Computed values

compound	space group	system	functional	remark	calculated energy gap [eV]
hexagonal HLaSe	P-6m2	-	HSEsol	-	2.55
orthorhombic Au2BaSe4V	I222	ferromagnetic (001) planes stacked antiferromagnetically	DFT-HSE06	doubtful	0.43
monoclinic Cl2CrH4O2	C2/m	spin-parallel state	PBE0	-	4.22
BeCdSi2As4	I-4	-	mTASK	-	2.15